At the HSE06 level, YPt2B in P6222 (r2SCAN structure) shows a product of bulk resistivity and electron mean free path for current along a, with constant mean free path of 83.2 ×10⁻¹⁶ Ω m², a c-axis ρ₀λ figure of merit in the constant-mean-free-path approximation of 51.6 ×10⁻¹⁶ Ω m² and a ρ·λ (constant-MFP model, with ρ taken as 3/Tr σ) of 69.1 ×10⁻¹⁶ Ω m².

According to PBEsol, the cesium ruthenium arsenide CsRu2As2 in No. 139 (r2SCAN-optimized geometry) has a product of bulk resistivity and electron mean free path for current along a, with constant mean free path of 16.1 ×10⁻¹⁶ Ω m², a c-axis ρ₀λ figure of merit in the constant-mean-free-path approximation of 61.6 ×10⁻¹⁶ Ω m² and a ρ·λ (constant-MFP model, with ρ taken as 3/Tr σ) of 21.3 ×10⁻¹⁶ Ω m².

At the HSE06 level, the tantalum ruthenium phosphide TaRuP in No. 62 (at the r2SCAN equilibrium geometry, lattice constants ordered b < a < c) shows a product of bulk resistivity and electron mean free path for current along a, with constant mean free path of 39.3 ×10⁻¹⁶ Ω m², a ρ₀λ product along b (constant mean free path approximation) of 35.7 ×10⁻¹⁶ Ω m², a c-axis ρ₀λ figure of merit in the constant-mean-free-path approximation of 67.3 ×10⁻¹⁶ Ω m² and a ρ·λ (constant-MFP model, with ρ taken as 3/Tr σ) of 43.9 ×10⁻¹⁶ Ω m².

At the LAK level, high-pressure monoclinic NbS3 (at the r2SCAN equilibrium geometry, lattice constants ordered b < a < c) (remark: without dispersion, so weakly bound layers or chains may lie too far apart) shows a ρ·λ (constant-MFP model, with ρ taken as 3/Tr σ) of 67.1 ×10⁻¹⁶ Ω m².

According to LAK, NbIr in Pmma (r2SCAN structure, axes b < c < a) has a product of bulk resistivity and electron mean free path for current along a, with constant mean free path of 11.0 ×10⁻¹⁶ Ω m², a ρ₀λ product along b (constant mean free path approximation) of 6.61 ×10⁻¹⁶ Ω m², a c-axis ρ₀λ figure of merit in the constant-mean-free-path approximation of 8.87 ×10⁻¹⁶ Ω m² and a ρ·λ (constant-MFP model, with ρ taken as 3/Tr σ) of 8.45 ×10⁻¹⁶ Ω m².

According to LAK, B2 RhGa (r2SCAN-optimized geometry) has a resistivity–mean free path product, constant-λ approximation of 14.8 ×10⁻¹⁶ Ω m².

According to r2SCAN, Ni3CdN in Pm-3m (r2SCAN structure) has a resistivity–mean free path product, constant-λ approximation of 13.7 ×10⁻¹⁶ Ω m².

At the r²SCAN + spin-orbit coupling level, the Al-Mo compound Al5Mo in No. 167 (r2SCAN-optimized geometry) shows a product of bulk resistivity and electron mean free path for current along a, with constant mean free path of 22.3 ×10⁻¹⁶ Ω m², a c-axis ρ₀λ figure of merit in the constant-mean-free-path approximation of 19.7 ×10⁻¹⁶ Ω m² and a ρ·λ (constant-MFP model, with ρ taken as 3/Tr σ) of 21.4 ×10⁻¹⁶ Ω m².

At the r2SCAN level, the Zr-Ir compound Zr2Ir in No. 140 (r2SCAN-optimized geometry) (remark: the lattice has imaginary phonons at 295 K in one or more functionals) shows a product of bulk resistivity and electron mean free path for current along a, with constant mean free path of 14.7 ×10⁻¹⁶ Ω m², a c-axis ρ₀λ figure of merit in the constant-mean-free-path approximation of 13.4 ×10⁻¹⁶ Ω m² and a ρ·λ (constant-MFP model, with ρ taken as 3/Tr σ) of 14.2 ×10⁻¹⁶ Ω m².

At the r²SCAN + spin-orbit coupling level, the lithium barium magnesium silicide Li2BaMg2Si2 in No. 166 (r2SCAN-optimized geometry) (remark: its Fermi surface is small, so slight doping could change this greatly; it has a gap, or nearly one, in some functional, so may be no metal) shows a product of bulk resistivity and electron mean free path for current along a, with constant mean free path of 281 ×10⁻¹⁶ Ω m², a c-axis ρ₀λ figure of merit in the constant-mean-free-path approximation of 308 ×10⁻¹⁶ Ω m² and a ρ·λ (constant-MFP model, with ρ taken as 3/Tr σ) of 289 ×10⁻¹⁶ Ω m².

According to HSE06, the Lu-Au compound LuAu2 in No. 139 (r2SCAN-optimized geometry) has a product of bulk resistivity and electron mean free path for current along a, with constant mean free path of 16.6 ×10⁻¹⁶ Ω m², a c-axis ρ₀λ figure of merit in the constant-mean-free-path approximation of 15.0 ×10⁻¹⁶ Ω m² and a ρ·λ (constant-MFP model, with ρ taken as 3/Tr σ) of 16.0 ×10⁻¹⁶ Ω m².

At the r²SCAN + spin-orbit coupling level, the Y-Ni-Ga compound YNiGa in No. 62 (at the r2SCAN equilibrium geometry, lattice constants ordered b < a < c) shows a product of bulk resistivity and electron mean free path for current along a, with constant mean free path of 14.9 ×10⁻¹⁶ Ω m², a ρ₀λ product along b (constant mean free path approximation) of 12.9 ×10⁻¹⁶ Ω m², a c-axis ρ₀λ figure of merit in the constant-mean-free-path approximation of 23.5 ×10⁻¹⁶ Ω m² and a ρ·λ (constant-MFP model, with ρ taken as 3/Tr σ) of 16.0 ×10⁻¹⁶ Ω m².